| compound | space group | case | functional | strain energy E_s [meV per atom] | direction-averaged in-plane stress σ_ip (positive for tension) [GPa] |
|---|---|---|---|---|---|
| Cd₂HgZnSe₃S | No. 25 | (001)-plane biaxial strain: -1.2% | PET-MAD-S 1.6 (machine-learned potential) | 1.218 | -0.627 |